First-principles data

Ag interface diffusion at the Ru(0001) ∥ TiN(111) CSL interface (Ti termination), 16:13 lattice match, 13.9° rotation, strains of 0.3% and 0.3% in TiN | DFT-PBEsol (remark: the same calculation in r2SCAN missed its lab check; an idealized interface) | segregation energy from its most stable site in bulk Ru (negative if bound) -0.79 eV
Zn diffusion along the (10-12)[1-210] symmetric tilt grain boundary in hcp Ru | DFT (r2SCAN) (remark: this method missed its lab check) | segregation energy from its most stable site in bulk Ru (negative if bound) -0.56 eV
Al diffusion along the coincidence interface of Ru(0001) with O-terminated α-quartz SiO2(0001), 13:4 lattice match, 13.9° rotation, strains of -0.9% and -0.9% in SiO<sub>2</sub> | DFT (r2SCAN) (remark: this method missed its lab check; an idealized interface) | segregation energy from its most stable site in bulk Ru (negative if bound) -3.18 eV
Cu diffusion along the coincidence interface of Ru(0001) with Ta-terminated WC-type TaN(0001), 16:13 lattice match, 13.9° rotation, strains of 2.2% and 2.2% in TaN | RPBE (remark: the same calculation in r2SCAN missed its lab check; an idealized interface; metastable, as the host can rebuild around the defect) | segregation energy from its most stable site in bulk Ru (negative if bound) -0.65 eV